Simulation summary

DFT-LDA gives a (1 1 0)-oriented surface of fluorite-type CoSi2 (7.5 Å thin film) a DOS near EF (about ±0.2 eV) of 0.637 states/eV per atom. DFT (PBEsol) predicts that a neutral B antisite on the C site (B_{C}) in a sheet of B6C3SeS2 (36 atoms per supercell) (remark: doubtful: the moment doesn't fit the electron count, so bands are partly filled on this k-mesh) has a total spin magnetic moment of the cell of 0.556 μB and a maximum local spin moment of 0.030 μB. DFT (PBE) predicts that Pt2GeSi (Pmn21) (remark: doubtful: it includes the strain energy of another functional's geometry) has an E_form of -0.55 eV per atom. PBE0@PBE gives a (1 0 0)-oriented surface of ordered Sn0.5Si0.5O2 (Pmn2_1, no. 31) (7.4 Å thin film) a calculated energy gap of 2.98 eV.